crystal  symmetry  functional  remark  energy of formation [eV/atom]
ordered GaSi0.75Ge0.25Te  Cm, #8  optB86b-vdW  doubtful: it includes the strain energy of another functional's geometry  -0.19